We ran r2SCAN on Nb12Ge3As (Pmmm) and found that its unscreened plasma energy of free electrons is 3.19 eV, its least unscreened plasma energy over polarisations is 3.13 eV, its lowest plasmon is 19.94 eV, its sunlight absorbed by an opaque piece is 39 %, its daylight through a 10 nm film is 16 % and its width of hyperbolic range is 0.00 eV.
When C9H12N4S2 (Fdd2) is calculated with r2SCAN+rVV10, the energy above hull is 183 meV/atom, the cohesive energy is 4.60 eV/atom and the density is 1.53 g/cm³.
We ran r2SCAN on Ti4AlSn (C2/m) and found that its electrons per atom (filled shells, Ti 3d) is 2.9, its band centre from the Fermi level (filled shells, Ti 3d) is -1.21 eV, its electrons per atom (filled shells, Al 3p) is 2.6, its band centre from the Fermi level (filled shells, Al 3p) is -2.47 eV, its electrons per atom (filled shells, Sn 5s) is 1.3 and its band centre from the Fermi level (filled shells, Sn 5s) is -8.21 eV.
When C4H8N2O5 (Pnma) is calculated with HSE06, the calculated band gap is 5.61 eV.
When CmO(OH) (P2_1/m) is calculated with r2SCAN, the calculated band gap with spin-orbit coupling is 2.60 eV.
When CsLiFeS2 (Cmme) is calculated with r2SCAN, the bulk over shear modulus is 1.53, the longitudinal sound speed is 3.96 km/s, the transverse sound speed is 2.34 km/s, the mean sound speed is 2.60 km/s, the Debye temperature is 271 K and the minimum lattice thermal conductivity is 0.59 W/(m K).
We ran r2SCAN+U on Fe4MnZnO8 (F-43m) and found that its mean electron mass is 1.60 electron masses.
When TbSmO2Br2 (P4mm) is calculated with r2SCAN+rVV10, the electron density of states mass is 0.65 m_e, the effective density of conduction states at 300 K is 1.3e+19 per cm³, the distance to the next conduction band is 0.45 eV, the hole mass is 1.9 m_e, the hole density of states mass is 2.2 m_e and the effective density of valence states at 300 K is 8.2e+19 per cm³.
We ran r2SCAN+rVV10 on AgCeKTe3 (P2_1/m) and found that its nearest neighbours (Ag–Te) is 2.82 Å, its nearest neighbours (Ce–Te) is 3.03 Å and its nearest neighbours (K–Te) is 3.53 Å.
We ran r2SCAN on TaRu3Ca2Ba6O18 (Cm) and found that its calculated least direct gap is 1.41 eV and its calculated band gap with spin-orbit coupling is 1.26 eV.
We ran r2SCAN on Nb3Cl7 (Cmce) and found that its electrons per atom (filled shells, Nb 4d) is 3.8, its band centre from the valence band top (filled shells, Nb 4d) is -3.21 eV, its electrons per atom (filled shells, Cl 3p) is 5.3 and its band centre from the valence band top (filled shells, Cl 3p) is -4.56 eV.
When InNaK2As2 (Ibam) is calculated with r2SCAN+rVV10 shifted to the HSE06 gap, the calculated onset above band gap is 0.13 eV, the onset of direct absorption at 10 per μm is 2.31 eV, the direct absorption at 589 nm is 5.8 per μm and the efficiency of an ideal solar cell 0.5 μm thick by direct absorption is 28.9 %.